{"compound": "wurtzite GaN co-doped with Mg (25% of cation sites) and Mo (8.33% of cation sites)", "system": "unstressed, disorder represented by a single Ga32Mg12Mo4N48 quasirandom cell", "method": "r²SCAN+rVV10", "effective coordination number of Ga": 3.8, "mean bond length of Ga [Å]": 1.942, "effective coordination number of Mo": 3.9, "mean bond length of Mo [Å]": 1.866, "effective coordination number of Mg": 3.8, "mean bond length of Mg [Å]": 2.051}
{"compound": "wurtzite GaN co-doped with Sr (12.5% of cation sites) and Zr (12.5% of cation sites)", "system": "unstressed, disorder represented by a single Ga36Sr6Zr6N48 quasirandom cell", "method": "r²SCAN+rVV10", "effective coordination number of Ga": 3.9, "mean bond length of Ga [Å]": 1.962, "effective coordination number of Zr": 4.0, "mean bond length of Zr [Å]": 2.076, "effective coordination number of Sr": 4.1, "mean bond length of Sr [Å]": 2.408}
{"compound": "layered hexagonal GaN doped with 16.7 cat% B, held flat", "system": "Ga40B8N48 SQS supercell, one configuration, coherent with wurtzite (0001) at -2% biaxial strain", "method": "r²SCAN+rVV10", "effective coordination number of Ga": 3.2, "mean bond length of Ga [Å]": 1.848, "effective coordination number of B": 3.0, "mean bond length of B [Å]": 1.469, "effective coordination number of N": 2.5, "mean bond length of N [Å]": 1.697}
{"compound": "(Mg, Hf)-codoped GaN in the rocksalt structure (16.7% and 16.7% of cation sites, respectively)", "system": "unstressed, disorder represented by a single Ga32Mg8Hf8N48 quasirandom cell", "method": "r²SCAN+rVV10", "effective coordination number of Ga": 5.8, "mean bond length of Ga [Å]": 2.125, "effective coordination number of Hf": 5.9, "mean bond length of Hf [Å]": 2.171, "effective coordination number of Mg": 5.9, "mean bond length of Mg [Å]": 2.191}
{"compound": "wurtzite GaN co-doped with Ca (8.33% of cation sites) and Ta (4.17% of cation sites)", "system": "unstressed, disorder represented by a single Ga42Ca4Ta2N48 quasirandom cell", "method": "r²SCAN+rVV10", "effective coordination number of Ga": 3.9, "mean bond length of Ga [Å]": 1.951, "effective coordination number of Ca": 4.0, "mean bond length of Ca [Å]": 2.251, "effective coordination number of Ta": 3.9, "mean bond length of Ta [Å]": 1.941}
{"compound": "tetragonal (P42/nmc) ZrO2 with Ga on 6.25% of the cation sites and compensating vacancies on 1.56% of the O sites", "system": "clamped to the polar phase's (111) plane at -1% biaxial strain, in its own lowest orientation, one quasi-random Zr30Ga2O63 cell", "method": "r²SCAN+rVV10", "effective coordination number of Ga": 4.0, "mean bond length of Ga [Å]": 1.887, "effective coordination number of Zr": 6.5, "mean bond length of Zr [Å]": 2.146, "effective coordination number of O": 3.2, "mean bond length of O [Å]": 2.127}
{"compound": "rock-salt Ga0.75Sc0.25N doped with 25 at.% Al (cation basis)", "system": "unstressed, disorder represented by a single Ga24Sc12Al12N48 quasirandom cell", "method": "r²SCAN+rVV10", "effective coordination number of Ga": 5.9, "mean bond length of Ga [Å]": 2.114, "effective coordination number of Sc": 5.9, "mean bond length of Sc [Å]": 2.179, "effective coordination number of Al": 5.9, "mean bond length of Al [Å]": 2.075}
{"compound": "zinc blende GaN with Ti on 12.5% of the cation sites and compensating vacancies on 4.17% of the cation sites", "system": "stress-free, one quasi-random Ga40Ti6N48 cell", "method": "r²SCAN+rVV10", "effective coordination number of Ga": 4.0, "mean bond length of Ga [Å]": 1.944, "effective coordination number of Ti": 3.9, "mean bond length of Ti [Å]": 1.912, "effective coordination number of N": 3.8, "mean bond length of N [Å]": 1.939}
{"compound": "B1-structure Ga0.75Sc0.25N with O at an anion-site fraction of 6.25% and charge-compensating cation vacancies at a cation-site fraction of 2.08%", "system": "unstressed, disorder represented by a single Ga35Sc12N45O3 quasirandom cell", "method": "r²SCAN+rVV10", "effective coordination number of Ga": 5.8, "mean bond length of Ga [Å]": 2.116, "effective coordination number of Sc": 5.9, "mean bond length of Sc [Å]": 2.185, "effective coordination number of N": 5.8, "mean bond length of N [Å]": 2.132}
{"compound": "tetragonal (P42/nmc) Hf0.5Zr0.5O2 with Ga on 6.25% of the cation sites and compensating vacancies on 1.56% of the O sites", "system": "clamped to the polar phase's (111) plane at -1% biaxial strain, in its own lowest orientation, one quasi-random Hf15Zr15Ga2O63 cell", "method": "r²SCAN+rVV10", "remark": "the tetragonal cell is distorted, and is tetragonal only on average", "effective coordination number of Ga": 4.1, "mean bond length of Ga [Å]": 1.897, "effective coordination number of Hf": 6.4, "mean bond length of Hf [Å]": 2.124, "effective coordination number of Zr": 6.5, "mean bond length of Zr [Å]": 2.144}
{"compound": "sphalerite-type Ga0.75Sc0.25N with In occupying 4.17% of the cation sublattice", "system": "unstressed, disorder represented by a single Ga34Sc12In2N48 quasirandom cell", "method": "r²SCAN+rVV10", "effective coordination number of Ga": 4.0, "mean bond length of Ga [Å]": 1.960, "effective coordination number of Sc": 4.0, "mean bond length of Sc [Å]": 2.071, "effective coordination number of In": 4.0, "mean bond length of In [Å]": 2.127}
{"compound": "wurtzite GaN with B on 8.33% of the cation sites", "system": "(0001) film at -2% biaxial strain, one quasi-random Ga44B4N48 cell", "method": "r²SCAN+rVV10", "effective coordination number of Ga": 4.0, "mean bond length of Ga [Å]": 1.919, "effective coordination number of B": 3.9, "mean bond length of B [Å]": 1.627, "effective coordination number of N": 3.7, "mean bond length of N [Å]": 1.869}
{"compound": "wurtzite GaN with Zn on 8.33% of the cation sites and Si on 8.33% of the cation sites", "system": "(0001) film at -2% biaxial strain, one quasi-random Ga40Zn4Si4N48 cell", "method": "r²SCAN+rVV10", "effective coordination number of Ga": 3.9, "mean bond length of Ga [Å]": 1.919, "effective coordination number of Zn": 4.0, "mean bond length of Zn [Å]": 1.987, "effective coordination number of Si": 4.0, "mean bond length of Si [Å]": 1.767}
{"compound": "layered hexagonal GaN doped with 16.7 cat% Sc, held flat", "system": "Ga40Sc8N48 SQS supercell, one configuration, coherent with wurtzite (0001) at +3% biaxial strain", "method": "r²SCAN+rVV10", "effective coordination number of Ga": 3.4, "mean bond length of Ga [Å]": 1.927, "effective coordination number of Sc": 4.4, "mean bond length of Sc [Å]": 2.091, "effective coordination number of N": 3.5, "mean bond length of N [Å]": 1.950}
{"compound": "wurtzite-structure GaN with 25% of its cation sites occupied by La", "system": "unstressed, disorder represented by a single Ga36La12N48 quasirandom cell", "method": "r²SCAN+rVV10", "effective coordination number of Ga": 3.9, "mean bond length of Ga [Å]": 1.973, "effective coordination number of La": 4.1, "mean bond length of La [Å]": 2.369, "effective coordination number of N": 3.3, "mean bond length of N [Å]": 1.996}
{"compound": "layered hexagonal (held flat) GaN with Mg on 25% of the cation sites and Hf on 25% of the cation sites", "system": "stress-free, one quasi-random Ga24Mg12Hf12N48 cell", "method": "r²SCAN+rVV10", "effective coordination number of Ga": 4.0, "mean bond length of Ga [Å]": 1.999, "effective coordination number of Mg": 4.6, "mean bond length of Mg [Å]": 2.134, "effective coordination number of Hf": 4.6, "mean bond length of Hf [Å]": 2.095}
{"compound": "wurtzite GaN with Ca on 25% of the cation sites and Hf on 25% of the cation sites", "system": "stress-free, one quasi-random Ga24Ca12Hf12N48 cell", "method": "r²SCAN+rVV10", "effective coordination number of Ga": 3.9, "mean bond length of Ga [Å]": 1.970, "effective coordination number of Ca": 4.0, "mean bond length of Ca [Å]": 2.317, "effective coordination number of Hf": 3.9, "mean bond length of Hf [Å]": 2.046}
{"compound": "zinc-substituted zincblende GaN with a cation-site dopant fraction of 18.8% balanced by vacancies at 6.25% of the nitrogen positions", "system": "unstressed, disorder represented by a single Ga39Zn9N45 quasirandom cell", "method": "r²SCAN+rVV10", "effective coordination number of Ga": 3.8, "mean bond length of Ga [Å]": 1.936, "effective coordination number of Zn": 3.3, "mean bond length of Zn [Å]": 1.962, "effective coordination number of N": 3.9, "mean bond length of N [Å]": 1.940}
{"compound": "layered hexagonal (held flat) GaN with B on 20.8% of the cation sites", "system": "stress-free, one quasi-random Ga38B10N48 cell", "method": "r²SCAN+rVV10", "effective coordination number of Ga": 3.3, "mean bond length of Ga [Å]": 1.883, "effective coordination number of B": 2.9, "mean bond length of B [Å]": 1.502, "effective coordination number of N": 2.4, "mean bond length of N [Å]": 1.703}
{"compound": "Ga+Ta co-substituted Hf0.5Zr0.5O2 with the tetragonal P42/nmc structure (cation-site fractions: 3.12% Ga, 3.12% Ta)", "system": "unstressed, disorder represented by a single Hf15Zr15GaTaO64 quasirandom cell", "method": "r²SCAN+rVV10", "effective coordination number of Ga": 4.0, "mean bond length of Ga [Å]": 1.891, "effective coordination number of Hf": 6.5, "mean bond length of Hf [Å]": 2.130, "effective coordination number of Zr": 6.5, "mean bond length of Zr [Å]": 2.144}
{"compound": "wurtzite-structure GaN with 8.33% of its cation sites occupied by Lu", "system": "(0001) growth plane, -3% biaxial strain, disorder represented by a single quasi-random Ga44Lu4N48 supercell", "method": "r²SCAN+rVV10", "effective coordination number of Ga": 4.0, "mean bond length of Ga [Å]": 1.924, "effective coordination number of Lu": 4.0, "mean bond length of Lu [Å]": 2.116, "effective coordination number of N": 3.9, "mean bond length of N [Å]": 1.932}
{"compound": "wurtzite GaN co-doped with Zn (8.33% of cation sites) and Ta (4.17% of cation sites)", "system": "unstressed, disorder represented by a single Ga42Zn4Ta2N48 quasirandom cell", "method": "r²SCAN+rVV10", "effective coordination number of Ga": 4.0, "mean bond length of Ga [Å]": 1.945, "effective coordination number of Zn": 4.0, "mean bond length of Zn [Å]": 2.019, "effective coordination number of Ta": 4.0, "mean bond length of Ta [Å]": 1.943}
{"compound": "layered hexagonal GaN doped with 50 cat% In, held flat", "system": "unstressed, disorder represented by a single Ga24In24N48 quasirandom cell", "method": "r²SCAN+rVV10", "effective coordination number of Ga": 3.5, "mean bond length of Ga [Å]": 1.966, "effective coordination number of In": 4.3, "mean bond length of In [Å]": 2.174, "effective coordination number of N": 3.6, "mean bond length of N [Å]": 2.051}
{"compound": "(Zn, Nb)-codoped GaN in the rocksalt structure (4.17% and 2.08% of cation sites, respectively)", "system": "unstressed, disorder represented by a single Ga45Zn2NbN48 quasirandom cell", "method": "r²SCAN+rVV10", "effective coordination number of Ga": 6.0, "mean bond length of Ga [Å]": 2.106, "effective coordination number of Nb": 6.0, "mean bond length of Nb [Å]": 2.097, "effective coordination number of Zn": 6.0, "mean bond length of Zn [Å]": 2.191}